Calculations on TaV₅Rh₂ [#115] with MACE-MPA-0 (machine-learned potential) yield a Voigt–Reuss–Hill shear modulus of 85.35 GPa, a VRH-averaged elastic modulus E of 224.6 GPa, a single-crystal elastic constant C11 of 329.1 GPa, a single-crystal elastic constant C12 of 157.2 GPa, a single-crystal elastic constant C13 of 134.0 GPa and a single-crystal elastic constant C33 of 319.1 GPa.

Calculations on Cd₃In₂GaP₃Se₃ [#8] with PET-OMAD-S (machine-learned potential) yield a Voigt–Reuss–Hill shear modulus of 24.71 GPa, a VRH-averaged elastic modulus E of 65.09 GPa, a highest zone-center phonon frequency of the computed cell of 340.2 cm^-1, a CdInPSe–CdGaPSe mixing energy (R3m endmembers as reference) of -2.710 meV per atom, a Hill-averaged Poisson ratio of 0.317 and a polycrystalline P-wave velocity of 4.202 km/s.

Calculations on YRuSi [#129] with PET-OMat-S (machine-learned potential) yield a Voigt–Reuss–Hill shear modulus of 53.94 GPa, a VRH-averaged elastic modulus E of 136.8 GPa, a single-crystal elastic constant C11 of 202.2 GPa, a single-crystal elastic constant C12 of 71.89 GPa, a single-crystal elastic constant C13 of 59.40 GPa and a single-crystal elastic constant C33 of 125.2 GPa.

Calculations on In₅P₂Sb₃ [#160] with DFT (PBEsol) yield a Voigt–Reuss–Hill shear modulus of 22.43 GPa, a VRH-averaged elastic modulus E of 58.39 GPa, a single-crystal elastic constant C11 of 81.68 GPa, a single-crystal elastic constant C12 of 35.10 GPa, a single-crystal elastic constant C13 of 28.73 GPa and a single-crystal elastic constant C33 of 94.01 GPa.

With PET-OMAD-S (machine-learned potential), we obtain for CaLiBi [#139] a Voigt–Reuss–Hill shear modulus of 18.05 GPa, a VRH-averaged elastic modulus E of 45.41 GPa, a single-crystal elastic constant C11 of 58.15 GPa, a single-crystal elastic constant C12 of 27.11 GPa, a single-crystal elastic constant C13 of 12.20 GPa and a single-crystal elastic constant C33 of 62.38 GPa.

Calculations on Ba2Bi2O2Te3 [C2/m] with DFT (PBEsol) yield a Voigt–Reuss–Hill shear modulus of 20.17 GPa, a VRH-averaged elastic modulus E of 50.89 GPa, a Hill-averaged Poisson ratio of 0.261, a polycrystalline P-wave velocity of 2.994 km/s, a vt (polycrystal) of 1.702 km/s and a Debye temperature ΘD from the average sound velocity of 182.6 K.

With PET-MAD-S 1.6 (machine-learned potential), we obtain for CaRuRhAs2 [I-4m2] a Voigt–Reuss–Hill shear modulus of 31.65 GPa, a VRH-averaged elastic modulus E of 82.55 GPa, a single-crystal elastic constant C11 of 175.1 GPa, a single-crystal elastic constant C12 of 68.54 GPa, a single-crystal elastic constant C13 of 52.61 GPa and a single-crystal elastic constant C33 of 56.73 GPa.

With BLYP, we obtain for YAlO₂S [#99] a Voigt–Reuss–Hill shear modulus of 65.02 GPa, a VRH-averaged elastic modulus E of 162.9 GPa, a single-crystal elastic constant C11 of 215.8 GPa, a single-crystal elastic constant C12 of 97.64 GPa and a single-crystal elastic constant C13 of 50.80 GPa.

Calculations on Ag₂HgSiSe₄ [#31] with DFT (PBEsol) yield a Voigt–Reuss–Hill shear modulus of 14.92 GPa, a VRH-averaged elastic modulus E of 41.04 GPa, a Hill-averaged Poisson ratio of 0.375, a polycrystalline P-wave velocity of 3.438 km/s, a vt (polycrystal) of 1.538 km/s and a Debye temperature ΘD from the average sound velocity of 176.6 K.

With SevenNet-l3i5 (machine-learned potential), we obtain for KIrSe₂ [#160] a Voigt–Reuss–Hill shear modulus of 24.13 GPa, a VRH-averaged elastic modulus E of 63.71 GPa, a single-crystal elastic constant C11 of 98.26 GPa, a single-crystal elastic constant C12 of 41.23 GPa, a single-crystal elastic constant C13 of 40.07 GPa and a single-crystal elastic constant C33 of 92.18 GPa.

Calculations on MgNi2Ga [P4/mmm] with SevenNet-l3i5 (machine-learned potential) yield a Voigt–Reuss–Hill shear modulus of 38.76 GPa, a VRH-averaged elastic modulus E of 106.4 GPa, a single-crystal elastic constant C11 of 196.6 GPa, a single-crystal elastic constant C12 of 94.87 GPa, a single-crystal elastic constant C13 of 130.8 GPa and a single-crystal elastic constant C33 of 149.0 GPa.

With PET-MAD-S 1.6+D3(BJ) (machine-learned potential), we obtain for PbHg₂ZnS₄ [#25] (remark: doubtful: it relaxed to a cell whose proportions differ from the given one's by over 8%) a Voigt–Reuss–Hill shear modulus of 8.86 GPa, a VRH-averaged elastic modulus E of 24.72 GPa, a highest zone-center phonon frequency of the computed cell of 326.6 cm^-1, a Hill-averaged Poisson ratio of 0.395, a polycrystalline P-wave velocity of 2.766 km/s and a vt (polycrystal) of 1.152 km/s.

With PET-OMat-S (machine-learned potential), we obtain for Ga₂AlAsSb₂ [#156] a Voigt–Reuss–Hill shear modulus of 29.72 GPa, a VRH-averaged elastic modulus E of 74.19 GPa, a single-crystal elastic constant C11 of 92.80 GPa, a single-crystal elastic constant C12 of 29.66 GPa, a single-crystal elastic constant C13 of 23.29 GPa and a single-crystal elastic constant C33 of 104.3 GPa.

Calculations on MgHgS₂ [#156] with PET-OMAD-S (machine-learned potential) yield a Voigt–Reuss–Hill shear modulus of 14.40 GPa, a VRH-averaged elastic modulus E of 39.84 GPa, a single-crystal elastic constant C11 of 78.40 GPa, a single-crystal elastic constant C12 of 51.55 GPa, a single-crystal elastic constant C13 of 42.58 GPa and a single-crystal elastic constant C33 of 82.16 GPa.

With DFT (PBEsol), we obtain for Cu₃TaSe₂Te₂ [#35] a Voigt–Reuss–Hill shear modulus of 24.38 GPa, a VRH-averaged elastic modulus E of 60.35 GPa, a Hill-averaged Poisson ratio of 0.238, a polycrystalline P-wave velocity of 3.205 km/s and a vt (polycrystal) of 1.880 km/s.

Calculations on Hf₂RuPd [#225] with PET-OMat-S (machine-learned potential) yield a Voigt–Reuss–Hill shear modulus of 37.84 GPa, a VRH-averaged elastic modulus E of 105.7 GPa, a single-crystal elastic constant C11 of 198.7 GPa, a single-crystal elastic constant C12 of 157.5 GPa, a single-crystal elastic constant C44 of 56.82 GPa and a Hill-averaged Poisson ratio of 0.397.

With PET-OMAD-S (machine-learned potential), we obtain for Mo₈CuAg [#2] a Voigt–Reuss–Hill shear modulus of 71.75 GPa, a VRH-averaged elastic modulus E of 194.8 GPa, a highest zone-center phonon frequency of the computed cell of 244.9 cm^-1, a Mo₄Ag–Mo₄Cu mixing energy (I4/m endmembers as reference) of 11.12 meV per atom, a Hill-averaged Poisson ratio of 0.358 and a polycrystalline P-wave velocity of 5.613 km/s.

With DFT (PBEsol), we obtain for Cs₂SeI₄ [#139] a Voigt–Reuss–Hill shear modulus of 4.65 GPa, a VRH-averaged elastic modulus E of 11.63 GPa, a single-crystal elastic constant C11 of 12.83 GPa, a single-crystal elastic constant C12 of 4.17 GPa and a single-crystal elastic constant C13 of 5.62 GPa.

Calculations on CsRb₂Ir₃Te₆ [#8] with DFT (PBEsol) yield a Voigt–Reuss–Hill shear modulus of 26.55 GPa, a VRH-averaged elastic modulus E of 67.45 GPa, a Hill-averaged Poisson ratio of 0.270, a polycrystalline P-wave velocity of 3.285 km/s and a vt (polycrystal) of 1.844 km/s.

Calculations on YCd₂NbO₆ [#146] with SevenNet-l3i5+D3(BJ) (machine-learned potential) yield a Voigt–Reuss–Hill shear modulus of 52.02 GPa, a VRH-averaged elastic modulus E of 139.3 GPa, a single-crystal elastic constant C11 of 242.8 GPa, a single-crystal elastic constant C12 of 133.5 GPa, a single-crystal elastic constant C13 of 105.3 GPa and a single-crystal elastic constant C33 of 163.7 GPa.

Calculations on YZr2N3 [P-3m1] with PET-OMat-S (machine-learned potential) yield a Voigt–Reuss–Hill shear modulus of 139.4 GPa, a VRH-averaged elastic modulus E of 340.6 GPa, a single-crystal elastic constant C11 of 377.4 GPa, a single-crystal elastic constant C12 of 107.5 GPa, a single-crystal elastic constant C13 of 122.1 GPa and a single-crystal elastic constant C33 of 378.4 GPa.

Calculations on Ca₂InIO₆ [#146] with DFT (PBEsol) yield a Voigt–Reuss–Hill shear modulus of 29.95 GPa, a VRH-averaged elastic modulus E of 79.57 GPa, a single-crystal elastic constant C11 of 133.5 GPa, a single-crystal elastic constant C12 of 68.11 GPa and a single-crystal elastic constant C13 of 54.30 GPa.

Calculations on Ag₂ZnSiO₄ [#121] with MACE-MPA-0 (machine-learned potential) yield a Voigt–Reuss–Hill shear modulus of 31.91 GPa, a VRH-averaged elastic modulus E of 86.74 GPa, a single-crystal elastic constant C11 of 123.9 GPa, a single-crystal elastic constant C12 of 92.04 GPa, a single-crystal elastic constant C13 of 80.82 GPa and a single-crystal elastic constant C33 of 176.2 GPa.

Calculations on Ba₂AuO₂Br [#166] with DFT (PBEsol) yield a Voigt–Reuss–Hill shear modulus of 13.89 GPa, a VRH-averaged elastic modulus E of 37.82 GPa, a single-crystal elastic constant C11 of 70.74 GPa, a single-crystal elastic constant C12 of 40.88 GPa and a single-crystal elastic constant C13 of 30.93 GPa.

Calculations on In₃GaSb₄ [#25] with PET-MAD-S 1.6 (machine-learned potential) yield a Voigt–Reuss–Hill shear modulus of 22.57 GPa, a VRH-averaged elastic modulus E of 57.75 GPa, a Hill-averaged Poisson ratio of 0.280, a Vickers hardness (empirical model) of 3.407 GPa, a polycrystalline P-wave velocity of 3.629 km/s and a vt (polycrystal) of 2.007 km/s.

With PET-MAD-S 1.6+D3(BJ) (machine-learned potential), we obtain for Rb₂NaAgTiSe₄ [#21] a Voigt–Reuss–Hill shear modulus of 10.38 GPa, a VRH-averaged elastic modulus E of 26.56 GPa, a highest zone-center phonon frequency of the computed cell of 326.4 cm^-1, a Hill-averaged Poisson ratio of 0.280, a polycrystalline P-wave velocity of 2.892 km/s and a vt (polycrystal) of 1.599 km/s.

Calculations on YAgCu [#107] with PET-OMAD-S (machine-learned potential) yield a Voigt–Reuss–Hill shear modulus of 31.41 GPa, a VRH-averaged elastic modulus E of 84.06 GPa, a single-crystal elastic constant C11 of 105.5 GPa, a single-crystal elastic constant C12 of 70.77 GPa, a single-crystal elastic constant C13 of 75.28 GPa and a single-crystal elastic constant C33 of 131.6 GPa.

With PET-MAD-S 1.6 (machine-learned potential), we obtain for MgCd₅S₂Te₄ [#156] a Voigt–Reuss–Hill shear modulus of 13.47 GPa, a VRH-averaged elastic modulus E of 36.55 GPa, a single-crystal elastic constant C11 of 61.98 GPa, a single-crystal elastic constant C12 of 33.75 GPa, a single-crystal elastic constant C13 of 29.90 GPa and a single-crystal elastic constant C33 of 72.32 GPa.

With DFT-LDA, we obtain for AgHg₂BSe₄ [#82] a Voigt–Reuss–Hill shear modulus of 19.41 GPa, a VRH-averaged elastic modulus E of 53.30 GPa, a single-crystal elastic constant C11 of 87.46 GPa, a single-crystal elastic constant C12 of 61.27 GPa, a single-crystal elastic constant C13 of 61.46 GPa and a single-crystal elastic constant C33 of 85.34 GPa.

With EAM (force field), we obtain for Pd₅PtCu₂ [#139] a Voigt–Reuss–Hill shear modulus of 53.09 GPa, a VRH-averaged elastic modulus E of 144.4 GPa, a highest zone-center phonon frequency of the computed cell of 225.9 cm^-1, a Pt₃Cu–Pd₃Cu mixing energy (P4/mmm endmembers as reference) of 19.33 meV per atom, a Hill-averaged Poisson ratio of 0.360 and a polycrystalline P-wave velocity of 4.388 km/s.

With DFT (PBEsol), we obtain for BeAg₂GeSe₄ [#121] a Voigt–Reuss–Hill shear modulus of 20.09 GPa, a VRH-averaged elastic modulus E of 54.37 GPa, a single-crystal elastic constant C11 of 71.11 GPa, a single-crystal elastic constant C12 of 52.41 GPa, a single-crystal elastic constant C13 of 54.53 GPa and a single-crystal elastic constant C33 of 100.1 GPa.

Calculations on BaHBr₂ [#10] with PET-OMat-S (machine-learned potential) yield a Voigt–Reuss–Hill shear modulus of 7.83 GPa, a VRH-averaged elastic modulus E of 21.13 GPa, a Hill-averaged Poisson ratio of 0.350, a polycrystalline P-wave velocity of 2.868 km/s, a vt (polycrystal) of 1.379 km/s and a Debye temperature ΘD from the average sound velocity of 148.4 K.